DFT results

[PW91+SOC] cubic MoC (Fm-3m): average DOS within approximately ±0.2 eV of the Fermi level = 0.626 states/eV per atom, mean magnitude of the group velocity on the Fermi surface = 5.988 10⁵ m/s
[PBE] Cr2VN3 (P-6m2): average DOS within approximately ±0.2 eV of the Fermi level = 0.650 states/eV per atom
[PBEsol] ordered W0.875Mo0.125 (P-4m2): average DOS within approximately ±0.2 eV of the Fermi level = 0.397 states/eV per atom
[PBE] B2 LaMg, -1% (001) biaxial strain: average DOS within approximately ±0.2 eV of the Fermi level = 1.063 states/eV per atom, mean magnitude of the group velocity on the Fermi surface = 3.505 10⁵ m/s, E(ε) − E(0) = 0.877 meV/atom, mean in-plane normal stress in the tension-positive convention = -0.443 GPa
[r2SCAN] SnCo3Ti3Si2 (P-62m), fixed Ti3Co3GeSi2 cell: average DOS within approximately ±0.2 eV of the Fermi level = 0.699 states/eV per atom
[LDA] IrTiO4 (I-4m2), uniaxially strained by +2% along [110]: average DOS within approximately ±0.2 eV of the Fermi level = 0.639 states/eV per atom
[PBEsol] SnRuSr2O6 (C2/m), uniaxially strained by +3% along [001]: average DOS within approximately ±0.2 eV of the Fermi level = 0.486 states/eV per atom, spin polarization ratio near the Fermi energy = -99.17 %, largest local spin magnetic moment μ_spin = 1.332 μ_B
[optB88-vdW] Nb4P2O (P-6m2): average DOS within approximately ±0.2 eV of the Fermi level = 0.487 states/eV per atom
[PBEsol] NiFeB2 (Amm2), shear strain of +0.75% between the [001] and [010] directions: average DOS within approximately ±0.2 eV of the Fermi level = 0.456 states/eV per atom, mean magnitude of the group velocity on the Fermi surface = 3.008 10⁵ m/s, spin polarization ratio near the Fermi energy = 5.86 %, largest local spin magnetic moment μ_spin = 0.945 μ_B, E(ε) − E(0) = 0.227 meV/atom, shearing stress (τ) = 1.243 GPa
[LDA] VN (P6_3/mmc), -3% (0001) biaxial strain: average DOS within approximately ±0.2 eV of the Fermi level = 0.315 states/eV per atom, mean magnitude of the group velocity on the Fermi surface = 3.409 10⁵ m/s, E(ε) − E(0) = 34.84 meV/atom, mean in-plane normal stress in the tension-positive convention = -24.66 GPa
[LDA] MoNb (Cmmm), +1.5% (100) biaxial strain: average DOS within approximately ±0.2 eV of the Fermi level = 0.627 states/eV per atom, mean magnitude of the group velocity on the Fermi surface = 7.692 10⁵ m/s, E(ε) − E(0) = 9.614 meV/atom, mean in-plane normal stress in the tension-positive convention = 6.383 GPa
[LAK] VFeCoGe (F-43m), -2.25% uniaxial strain along [111] (remark: doubtful): average DOS within approximately ±0.2 eV of the Fermi level = 0.292 states/eV per atom, mean magnitude of the group velocity on the Fermi surface = 2.199 10⁵ m/s, spin polarization ratio near the Fermi energy = 39.83 %, largest local spin magnetic moment μ_spin = 1.394 μ_B
[LDA] Al2CoRh (P4/mmm): average DOS within approximately ±0.2 eV of the Fermi level = 0.389 states/eV per atom, mean magnitude of the group velocity on the Fermi surface = 3.699 10⁵ m/s
[PBEsol] CoPd (P-6m2): average DOS within approximately ±0.2 eV of the Fermi level = 0.988 states/eV per atom, mean magnitude of the group velocity on the Fermi surface = 3.447 10⁵ m/s, spin polarization ratio near the Fermi energy = -73.14 %, largest local spin magnetic moment μ_spin = 1.962 μ_B; vs experimental value: CoPd (phase not stated): ordered moment 1.97 μB (for Co, neutron diffraction)
[LDA] Pt2Si (P6_3/mmc): average DOS within approximately ±0.2 eV of the Fermi level = 0.400 states/eV per atom
[PBE+D3(BJ)] GeSi3C3Sn (Cm), biaxially strained by +1% in the (100) plane, cell otherwise fixed: average DOS within approximately ±0.2 eV of the Fermi level = 0.097 states/eV per atom
[PBEsol] Ga2Ni2Ce (I4/mmm) (remark: doubtful): average DOS within approximately ±0.2 eV of the Fermi level = 1.647 states/eV per atom, spin polarization ratio near the Fermi energy = 27.92 %, largest local spin magnetic moment μ_spin = 0.421 μ_B
[r2SCAN] CSi7 (R3), -1.5% uniaxial strain along [11-20]: average DOS within approximately ±0.2 eV of the Fermi level = 0.117 states/eV per atom
[r2SCAN] LaTe3, sheet: average DOS within approximately ±0.2 eV of the Fermi level = 0.562 states/eV per atom
[PBE] NiTiGe2 (Pmn2_1), uniaxially strained by -1.5% along [100]: average DOS within approximately ±0.2 eV of the Fermi level = 0.480 states/eV per atom, E(ε) − E(0) = 1.427 meV/atom, stress along the uniaxial loading direction (positive for tension) = -2.050 GPa
[LDA] SbB3N4 (Pmm2), fixed AlB3N4 cell: average DOS within approximately ±0.2 eV of the Fermi level = 0.311 states/eV per atom
[PBE] W4TaC5 (P-6m2), biaxially strained by +4.5% in the (0001) plane, cell otherwise fixed: average DOS within approximately ±0.2 eV of the Fermi level = 0.290 states/eV per atom
[PBE] SnMn2V (Fm-3m) (remark: doubtful): average DOS within approximately ±0.2 eV of the Fermi level = 0.622 states/eV per atom, mean magnitude of the group velocity on the Fermi surface = 2.265 10⁵ m/s, spin polarization ratio near the Fermi energy = -91.12 %, largest local spin magnetic moment μ_spin = 0.840 μ_B
[PBEsol] W2ZrN3 (I4/mmm): average DOS within approximately ±0.2 eV of the Fermi level = 0.512 states/eV per atom